Calculated properties

Calculations on the (103) V3Au2 surface in I4/mmm, No. 139 (outermost layer a half-occupied layer of V, subsurface V and Au) with r²SCAN yield a sphere-integrated magnetisation of the outermost vanadium atoms of 1.57 μ_B.

With r²SCAN, we obtain for the (100) Heusler Ru2CrSn surface (outermost layer a half-occupied layer of Ru, subsurface CrSn) a sphere-integrated magnetisation of the outermost chromium atoms of 2.55 μ_B.

With r2SCAN+U, we obtain for the (110) La2NiO3F2 surface in Cccm, No. 66 (outermost layer a half-occupied layer of Ni, subsurface F) a sphere-integrated magnetisation of the outermost nickel atoms of 1.49 μ_B.

With r2SCAN+U, we obtain for the (01-12) BaNi2(AsO4)2 surface in R-3, No. 148 (outermost layer O, subsurface Ni) a sphere-integrated magnetisation of the outermost nickel atoms of 1.64 μ_B.